DFT results

Task: estimate the PBEsol result for the Σ3 (11-1)/(-1-15)[1-10] asymmetric tilt grain boundary in fcc Cu (pulled along its normal at 0 K with the lateral lattice held, 39-site bicrystal 2.5 Å across at its narrowest with boundaries 14 Å apart, 450 eV cutoff, strain counted from the clean bicrystal's length, tension positive) (remark: not fully relaxed; a rearranged structure's, as it has already given way in part).
Answer: normal stress at 18% strain 13.2 GPa, normal stress at 21% strain 12.5 GPa and normal stress at 24% strain 12.6 GPa

Q: What does PBEsol give for the Σ5 (310)[001] symmetric tilt grain boundary in fcc Ir (pulled along its normal at 0 K with the lateral lattice held, 44-site bicrystal 3.9 Å across at its narrowest with boundaries 14 Å apart, 450 eV cutoff, strain counted from the clean bicrystal's length, tension positive)?
A: The normal stress at 0% strain is 0.3 GPa, the normal stress at 3% strain is 15.8 GPa, the normal stress at 6% strain is 27.8 GPa, the normal stress at 9% strain is 36.5 GPa and the normal stress at 9.75% strain is 38.1 GPa.

Q: What does r²SCAN give for Zr substituting for Al at the Σ5 (210)[001] symmetric tilt grain boundary in CsCl-type NiAl (0.37 nm² of GB area per Zr atom, stretched perpendicular to the GB plane at 0 K, in-plane lattice parameters fixed, bicrystal of 88 sites, 5.7 Å minimum width, GBs 14 Å apart, strain measured from the undoped bicrystal length, tension taken as positive)?
A: The normal stress at 0% strain is -2.0 GPa, the normal stress at 3% strain is 5.3 GPa, the normal stress at 6% strain is 10.5 GPa, the normal stress at 9% strain is 14.7 GPa, the normal stress at 12% strain is 18.0 GPa and the normal stress at 13.5% strain is 18.7 GPa.

Q: What does RPBE give for a perfect crystal of bcc Mo (T = 0 K, pulled ⊥ (431), fixed transverse lattice, no shear, minimal cell (no slip possible), σ > 0 in tension)?
A: The normal stress at 18% strain is 36.3 GPa, the normal stress at 21% strain is 38.1 GPa, the normal stress at 24% strain is 39.2 GPa, the normal stress at 27% strain is 39.8 GPa, the normal stress at 30% strain is 40.0 GPa and the normal stress at 30.75% strain is 40.0 GPa.